* wurtzite LiCl: r²SCAN E$_{hull}$ 0.0 meV/atom, crystal binding energy relative to isolated atoms 3.51 eV/atom, ρ 1.72 g/cc; vs measured: LiCl (Fm-3m): cohesive energy 689.66 kJ/mol (298.15 K, atomisation enthalpy at 298 K); LiCl (NaCl structure, Fm-3m): density 2.0753 g/cm³ (295 K)